Calculated properties

Rh6Cd2B (space group Fm-3m)
functional: r²SCAN
net magnetic moment μ: 0.00 μB per atom

SrMgHf2O6 (space group Cmcm)
functional: r2SCAN+U
net magnetic moment μ: 0.00 μB per atom

C4H4I2 (space group P-1)
functional: r2SCAN+D4
net magnetic moment μ: 0.00 μB per atom

Co2I3Cl (space group C2)
functional: r2SCAN+rVV10
net magnetic moment μ: 0.00 μB per atom

theta-Ni2Si (space group P63/mmc)
functional: r²SCAN
net magnetic moment μ: 0.00 μB per atom

LiBaF3 (space group Pm-3m)
functional: r2SCAN0
net magnetic moment μ: 0.00 μB per atom

Dy2PdHg (space group Fm-3m)
functional: GGA-PBE
remark: 4f moments left out
net magnetic moment μ: 0.00 μB per atom

Ba3La2Si3 (space group P63/mcm)
functional: r²SCAN
net magnetic moment μ: 0.00 μB per atom

La3Ni4P4O2 (space group I4/mmm)
functional: r²SCAN
net magnetic moment μ: 0.00 μB per atom

K2Cu3FeS4 (space group C222)
functional: r²SCAN
net magnetic moment μ: 0.00 μB per atom

RbSc2Cl6 (space group Fd-3m)
functional: r²SCAN
net magnetic moment μ: 0.11 μB per atom

SBr4 (space group P-43m)
functional: r2SCAN+D4
net magnetic moment μ: 0.00 μB per atom